According to r2SCAN+rVV10//rev-vdW-DF2, the reaction MoO2(acac)2* → MoO2(CH3C(O)CHC(CH2)O)(acac)* + H* on Mo(321) precovered with 9.0 NH per nm² (1.67 nm² cell, acac: acetylacetonate) (remark: the same calculation in rev-vdW-DF2 missed its lab check on clean surfaces' barriers; the layer rearranges into a higher form than its reference, and a lower one may exist; the search may have missed a lower arrangement of the layer; the clean surface was searched harder than the layer; it binds differently on the clean surface) has a coverage-induced shift of the transition-state energy from its clean-surface value, both relative to the gas phase of 3.72 eV.